an N dangling bond (backed by two Si) near the interface of Si₃N₄ on the polar faces of GaN (3.3 Å into the amorphous Si3N4 from interface 2, the N face, (000-1), of GaN against Si3N4, total charge 0, reaction: N• + H2 → N-H + H) was studied in DFT-r2SCAN (remark: one path at one site in one model; the released atom ends up bonded, not free; more than one step, with one saddle converged; not checked against measurements), where its energy at the top of the minimum-energy path relative to the unreacted neutral dangling bond and isolated H₂ equals 0.67 eV.